First-principles data

Crystal & Symmetry & Functional & Result \\
\hline
tetragonal RhScZnZr & No. 99 & r2SCAN & cell volume per atom 18 Å3/atom \\
orthorhombic Ge$_2$LuMn & No. 65 & r2SCAN & net magnetization 0.0 μB/atom \\
monoclinic Br$_5$HgRbSr & No. 15 & r2SCAN+rVV10 & cell volume per atom 38 Å3/atom \\
tetragonal PbRa$_4$Te$_5$ & No. 139 & r2SCAN+rVV10 & d$_{NN}$(Pb–Te) 3.35 angstrom; d$_{NN}$(Ra–Te) 3.44 angstrom \\
tetragonal Ag$_4$In$_4$Mg$_5$ & No. 87 & r2SCAN & Ag 4d electron count per atom (filled states) 9.8; normalized first moment of the occupied Ag 4d projected density of states about E$_F$ -5.49 eV; In 5s electron count per atom (filled states) 1.6; normalized first moment of the occupied In 5s projected density of states about E$_F$ -5.22 eV; In 5p electron count per atom (filled states) 2.5; normalized first moment of the occupied In 5p projected density of states about E$_F$ -2.93 eV \\
monoclinic Ce$_2$Li$_3$NpS$_6$ & No. 12 & r2SCAN & net magnetization 0.0 μB/atom \\
monoclinic AgAs$_2$MnO$_7$ & No. 5 & r2SCAN+U shifted to the HSE06 gap & static index of refraction (electronic only) 2.16; ε$_∞$ 4.65; 589 nm refractive index 2.10; optical anisotropy Δn in the long-wavelength limit 0.291; Δn at 589 nm 0.276; threshold energy for direct absorption of 1 per micrometer 1.88 eV \\
triclinic C$_{10}$H$_{12}$CdCl$_2$CuN$_4$O$_7$ & No. 2 & HSE06 & largest sphere-integrated Cu moment magnitude 0.74 Bohr magnetons \\
hexagonal GaNi$_2$ & No. 194 & r2SCAN & Ni 3d electron count per atom (filled states) 8.9; normalized first moment of the occupied Ni 3d projected density of states about E$_F$ -1.81 eV; Ga 4s electron count per atom (filled states) 1.3; normalized first moment of the occupied Ga 4s projected density of states about E$_F$ -7.40 eV; Ga 4p electron count per atom (filled states) 2.5; normalized first moment of the occupied Ga 4p projected density of states about E$_F$ -4.03 eV \\
monoclinic AgSrZn & No. 12 & r2SCAN & ε″ (interband, 3 eV) 4.8; ε″ (interband, 5 eV) 3.4 \\
triclinic N$_2$OSrW & No. 1 & r2SCAN & C45 1.4 GPa; C46 -3.0 GPa; C56 -16.3 GPa \\
GeO2 & C2/c & r2SCAN shifted to the HSE06 gap & threshold energy for direct absorption of 1 per micrometer 5.48 eV; calculated absorption onset relative to the band gap 0.29 eV; threshold energy for direct absorption of 10 per micrometer 6.02 eV; linear absorption coefficient (direct transitions, 589 nm) 0.00 per μm; limiting efficiency of a 0.5-micrometre-thick solar cell based on the direct absorption spectrum 0.0 % \\